formula & case & theory & remark & result \\
\hline
bare (10-10) surface of AlN & ordered monolayer of the carboxylic acid C13H26O2 (R-COOH → RCOO* + H*, R = dodecyl, H* on a surface anion), 3.24 molecules/nm², 1 per cell & optB88-vdW on rev-vdW-DF2 geometries & not checked against measurements & energy change per molecule on reaction of the gas with the uncoated surface (negative if energy is released) -5.94 eV \\
adsorbate-free Rh(111) surface & ordered monolayer of the alcohol C12H26O (R-OH → RO* + ½ H2, R = dodecyl), 4.6 molecules/nm², 2 per cell & r2SCAN+rVV10 on rev-vdW-DF2 geometries & not checked against measurements & energy change per molecule on reaction of the gas with the uncoated surface (negative if energy is released) -1.43 eV; work function Φ of the uncoated substrate 5.25 eV \\
bare Ag(111) & ordered monolayer of the alkyne C10H18 (R-C≡CH → RCC* + ½ H2, R = octyl), 3.97 molecules per nm², 2 per cell & optB88-vdW on rev-vdW-DF2 geometries & not checked against measurements & energy change per molecule on reaction of the gas with the uncoated surface (negative if energy is released) -0.89 eV \\
monoclinic ZrO2(-111) hydroxylated to 4.5 bridging OH nm⁻² & ordered monolayer of the silanetriol C4H12O3Si (O-H* + R-Si(OH)3 → O-Si(OH)2R* + H2O, R = butyl), 4.51 molecules/nm², 2 per cell & rev-vdW-DF2 & not checked against measurements; the silanes aren't cross-linked; includes a rearrangement of the surface & energy change per molecule on reaction of the gas with the uncoated surface (negative if energy is released) -1.33 eV; reaction energy per unit area relative to the uncoated surface and gas-phase molecules (negative = favorable) -6.0 eV/nm² \\
bare (10-10) surface of GaN & ordered monolayer of the phosphonic acid C2H7O3P (R-PO(OH)2 → RPO3H* + H*, R = ethyl, H* on a surface anion), 4.06 molecules/nm², 2 per cell & BEEF-vdW on rev-vdW-DF2 geometries & not checked against measurements; protons moved, so the layer isn't quite the equation's product & energy change per molecule on reaction of the gas with the uncoated surface (negative if energy is released) -4.03 eV \\
adsorbate-free Cu(110) surface & ordered monolayer of the carboxylic acid C7H6O2 (R-COOH → RCOO* + ½ H2, R = phenyl), 3.19 molecules/nm², 2 per cell & optB88-vdW on rev-vdW-DF2 geometries & not checked against measurements; a thicker slab binds a little more weakly & energy change per molecule on reaction of the gas with the uncoated surface (negative if energy is released) -1.54 eV \\
bare (100) surface of MgO & ordered monolayer of the alcohol C8H18O (R-OH → RO* + H*, R = octyl, H* on a surface anion), 4.55 molecules/nm², 2 per cell & optB88-vdW on rev-vdW-DF2 geometries & not checked against measurements; protons moved, so the layer isn't quite the equation's product & energy change per molecule on reaction of the gas with the uncoated surface (negative if energy is released) -1.70 eV \\
adsorbate-free Ni(111) surface & ordered monolayer of the sulfonic acid C6H6O3S (R-SO3H → RSO3* + ½ H2, R = phenyl), 3.85 molecules/nm², 2 per cell & r2SCAN+rVV10 on rev-vdW-DF2 geometries & not checked against measurements & energy change per molecule on reaction of the gas with the uncoated surface (negative if energy is released) -1.85 eV; work function Φ of the uncoated substrate 5.01 eV \\
diamond(111), with one H on each top C atom & ordered monolayer of the alkene C8H8 (C-H* + R-CH=CH2 → C-CH2CH2R*, R = phenyl), 4.56 molecules per nm², 2 per cell & BEEF-vdW on rev-vdW-DF2 geometries & not checked against measurements & energy change per molecule on reaction of the gas with the uncoated surface (negative if energy is released) -0.13 eV \\
bare NiAl(110) & ordered monolayer of the amine C12H27N (R-NH2 → RNH2*, R = dodecyl), 4.33 molecules per nm², 1 per cell & BEEF-vdW on rev-vdW-DF2 geometries & not checked against measurements & energy change per molecule on reaction of the gas with the uncoated surface (negative if energy is released) -1.28 eV; work function Φ of the uncoated substrate 4.93 eV \\
adsorbate-free W(110) surface & ordered monolayer of the thiol C18H38S (R-SH → RS* + ½ H2, R = octadecyl), 4.72 molecules/nm², 1 per cell & r2SCAN+rVV10 on rev-vdW-DF2 geometries & not checked against measurements & energy change per molecule on reaction of the gas with the uncoated surface (negative if energy is released) -4.06 eV; work function Φ of the uncoated substrate 5.02 eV \\
adsorbate-free Al(111) surface & ordered monolayer of the carboxylic acid C9H18O2 (R-COOH → RCOO* + ½ H2, R = octyl), 4.84 molecules/nm², 1 per cell & BEEF-vdW on rev-vdW-DF2 geometries & not checked against measurements; a thicker slab binds a little more weakly & energy change per molecule on reaction of the gas with the uncoated surface (negative if energy is released) -2.06 eV \\